Simulation summary

compound & space group & method & result \\
\hline
Li$_{2}$MgCl$_{4}$ & Pc, no. 7 & PBEsol & heat of formation -1.85 eV/atom \\
ordered Rb$_{0.5}$K$_{0.5}$O & P-62m, no. 189 & a calculation of effective masses (r²SCAN on HSE06's structure, without spin-orbit coupling) & minimum eigenvalue of the hole effective-mass tensor 4.65 m_e; m$_{h}$* along the heaviest direction 9.65 m_e; splitting between the top two valence bands at the VBM 0.00 eV; minimum interband spacing to the next-higher band over near-edge electron states 0.64 eV; minimum splitting between the top two valence bands near the VBM 0.00 eV \\
LiAuSb & F-43m, no. 216 & r²SCAN, for the best-conducting or the mean polarisation & lowest plasmon energy (best-conducting or mean polarization) 2.48 eV \\
KSb$_{3}$O$_{4}$Br$_{2}$ & Amm2, no. 38 & HSE06 & computed electronic band gap 2.68 eV \\